Q: What does r2SCAN give for La2SnO5 (Pnma, no. 62)?
A: The formation energy from the elements is -3.0 eV atom⁻¹.

Task: estimate the r2SCAN result for BiPtAlO6 (P-31c, no. 163) (temp. 300 K).
Answer: median free path of the heat carriers 99 nm, median phonon group velocity (heat-carrying modes) 3.2 km/s and τ_median of heat-conducting phonons 27 ps